Calculated properties

r2SCAN predicts that NbMn2 (space group P63/mmc) has an elongation of the equilibrium shape of 1.12, a flatness of the equilibrium shape of 1, a share of the equilibrium shape on its main form of face of 40 %, a mean surface energy of the equilibrium shape of 2.312 J/m², a formation energy of a 5 nm particle of 0.206 eV per atom and a sphericity of the equilibrium shape of 0.97.